Computed values

Co2AuTe4 (space group Fd-3m), (210) surface, no spin by r²SCAN+rVV10 -> surface energy 0.90 J/m²